We ran r2SCAN meta-GGA on an O atom (bonded to 3 Ga and 1 Zn; to 2 Ga without the defect; 3.39 Å from the defect) at an O vacancy holding one H (charge -1; as H on metal; the missing O was bonded to 1 In and 2 Ga; nearest metals Ga at 1.7 Å, Ga at 1.8 Å, In at 2.5 Å, Ga at 3.4 Å and Zn at 3.4 Å) in non-crystalline InGaZnO4 formed by cooling at 270 kelvin per picosecond (remark: not checked against measurements; a learned potential made the glass; metals trap two of the electrons, and in HSE06 such forms are almost never as stable as charge +1; includes a lasting rearrangement of the glass; without the cell's charged background, about 0.2 eV higher per unit of positive charge; with the core hole its sign may differ) and found that its initial-state O 1s core-level binding energy shift relative to the O average in the defect-free film is 0.20 eV and its initial-state ΔBE(O 1s) vs. the same atom without the defect is 0.00 eV.